clean Ti(0001), C atom (in C6H12NSi2; bonded to 3 H and Si; C-Si 1.86 Å) of reacted SiMe3(NHSiMe3) (split into C6H12NSi2 (on Ti) and 7 × H (on Ti)), coverage = 0.84/nm2
functional: r2SCAN ΔSCF on r2SCAN+rVV10 geometries
remark: not checked against measurements; other products may be lower
initial-state part of the C 1s shift (relative to C bonded to 3 H and Si in gaseous SiMe3(NHSiMe3), after adding the adsorbate-free surface's work function): 1.56 eV

amorphous Al2O3 surface with F at an areal density of 7.2 atoms/nm², C atom (bonded to 2 O) of intact adsorbed CO2, coverage = 0.90/nm2
functional: r2SCAN ΔSCF on r2SCAN+rVV10 geometries
remark: not checked against measurements; one small patch, and a learned potential made the glass; the surface is metastable, as it has a lower form
C 1s initial-state shift vs. C bound to 2 O in CO2(g): 2.19 eV